* θ-tantalum mononitride, interstitial B diffusion, path: the lowest for long-range travel within one plane: DFT (r2SCAN) (remark: not checked against measurements) migration barrier 0.54 eV
* Ti2N (P42/mnm), Ag migration by the interstitial mechanism: RPBE on r2SCAN geometries (remark: not checked against measurements) migration barrier (along [001]) 0.42 eV, migration barrier (in all three dimensions) 2.17 eV, solution energy at the highest saddle (against bulk Ag) 5.80 eV
* zinc-blende indium(III) phosphide (No. 216), vacancy-mediated Ge diffusion on the In sublattice, path: the lowest for long-range travel, charge -2: DFT (r2SCAN) migration barrier 2.58 eV
* fluorite-type cobalt disilicide, vacancy-mediated P diffusion on the Si sublattice, path: the lowest for long-range travel: DFT (PBEsol) (remark: not checked against measurements) migration barrier 2.07 eV, migration volume (positive if pressure raises the barrier) 3.2 Å³, slope of the migration barrier with tensile biaxial strain in the (001) plane (minimum over orientations) -186 meV/%, slope of the migration barrier with tensile biaxial strain in the (001) plane (maximum over orientations) 48 meV/%, slope of the migration barrier with tensile strain under uniaxial stress along [100] (minimum over orientations) -58 meV/%, slope of the migration barrier with tensile strain under uniaxial stress along [100] (maximum over orientations) 88 meV/%
* cubic ruthenium aluminide (RuAl) (No. 221), vacancy-mediated Ag diffusion, on Al's site, paired with a vacancy of Al: optB86b-vdW on r2SCAN geometries (remark: not checked against measurements; a structure wasn't relaxed in its final electronic state; a lower, disordered structure isn't counted; an upper bound; activation energies built on it missed their lab check) migration barrier (in all three dimensions) 3.37 eV, top of the highest hop in which the guest moves (above the lowest guest-vacancy pair) 0.80 eV
* ferroelectric orthorhombic hafnia, interstitial Co diffusion, path: the lowest for long-range travel along one line, charge +3: hybrid DFT (HSE06) (remark: a change of spin could lower the barrier; not checked against measurements) migration barrier 2.86 eV, migration volume (positive if pressure raises the barrier) -0.6 Å³
* zinc-blende SiGe, interstitial Ag diffusion, an ordered alloy, path: the lowest for long-range travel, charge +1: hybrid DFT (HSE06) (remark: not checked against measurements) migration barrier 0.44 eV, migration volume (positive if pressure raises the barrier) 3.3 Å³, slope of the migration barrier with tensile biaxial strain in the (001) plane -23 meV/%, slope of the migration barrier with tensile strain under uniaxial stress along [110] (minimum over orientations) -29 meV/%, slope of the migration barrier with tensile strain under uniaxial stress along [110] (maximum over orientations) 7 meV/%
* hexagonal tungsten carbide (WC) (No. 187), vacancy-mediated Co diffusion, on W's site, paired with a vacancy of W: RPBE on r2SCAN geometries (remark: not checked against measurements; activation energies built on it missed their lab check) migration barrier (within the (001) plane) 3.33 eV, upper bound on the migration barrier (in all three dimensions) 3.99 eV, top of the highest hop in which the guest moves (above the lowest guest-vacancy pair) 2.31 eV
* zirconium adatom on the mixed aluminum–zirconium termination of CrB-type ZrAl(001), ideal cut: RPBE (remark: the same calculation in r2SCAN missed its lab check on pure metals' adatoms; its lowest form is Zr on Al's site plus Al adatom; uses lower magnetic states in which it wasn't relaxed; this ideal face wouldn't be stable in equilibrium) migration barrier (along [100]) 1.65 eV, saddle-point energy relative to the unreconstructed defect (along [100]) 0.69 eV
* diffusion of the Al self-interstitial along the coincidence interface of RhAl(110) with O-terminated α-quartz SiO2(0001), matched at 10:6 surface cells, rotated by 0°, SiO2 strained by 0.9% and -1.1%: DFT (PBEsol) (remark: the same calculation in r2SCAN missed its lab check; an idealized interface; may depend on the cell's width) migration barrier (along [001]) 1.77 eV, migration barrier (along [1-10]) 2.28 eV, migration barrier in the easiest direction minus the bulk's 1.58 eV, migration barrier in the easiest direction minus the bulk's, plus the segregation energy -8.50 eV
* bixbyite In2O3 (Ia-3), C migration by the interstitial mechanism, path: the lowest for long-range travel, charge +4: DFT (r2SCAN) (remark: not checked against measurements) migration barrier 1.77 eV
* anatase titania (No. 141), interstitial Ge diffusion, path: the lowest for long-range travel, charge +4: hybrid DFT (HSE06) (remark: not checked against measurements) migration barrier 1.39 eV, migration volume (positive if pressure raises the barrier) -1.1 Å³, slope of the migration barrier with tensile biaxial strain in the (001) plane -17 meV/%, slope of the migration barrier with tensile strain under uniaxial stress along [100] (minimum over orientations) -42 meV/%, slope of the migration barrier with tensile strain under uniaxial stress along [100] (maximum over orientations) 29 meV/%
* Al vacancy on Al-terminated θ-CuAl2(110), top atoms shifted to the lowest form found in the cut's own cell: DFT (r2SCAN) (remark: this method missed its lab check on pure metals' adatoms; the path runs obliquely to this direction) migration barrier (along [1-11]) 0.69 eV, activation energy of diffusion, formation plus migration (along [1-11], stoichiometric crystal at 300 °C) 1.18 eV, migration barrier (across [1-11]) 0.69 eV, activation energy of diffusion, formation plus migration (across [1-11], stoichiometric crystal at 300 °C) 1.18 eV
* NiAl (Pm-3m), Ni on Al's site paired with one Al vacancy: DFT (PBEsol) (remark: the same calculation in r2SCAN missed its lab check on diffusion in compounds; its lowest form is Ni vacancy plus 2 × Ni on Al's site) migration barrier 2.07 eV, activation energy of diffusion, formation plus migration (stoichiometric crystal at 300 °C) 3.85 eV, saddle-point energy relative to the unreconstructed defect 1.37 eV
* NiSi2 (Fm-3m), Ge migration by the vacancy mechanism, path: the lowest for long-range travel, on Si's site, paired with a vacancy of Si: DFT (PBEsol) (remark: not checked against measurements) migration barrier 1.28 eV, migration volume (positive if pressure raises the barrier) 2.4 Å³, slope of the migration barrier with tensile biaxial strain in the (001) plane (minimum over orientations) -33 meV/%, slope of the migration barrier with tensile biaxial strain in the (001) plane (maximum over orientations) 8 meV/%, slope of the migration barrier with tensile strain under uniaxial stress along [100] (minimum over orientations) -17 meV/%, slope of the migration barrier with tensile strain under uniaxial stress along [100] (maximum over orientations) 7 meV/%
* m-zirconium dioxide, interstitial H diffusion, path: the lowest for long-range travel within one plane, charge +1: DFT (PBEsol) (remark: not checked against measurements) migration barrier 0.46 eV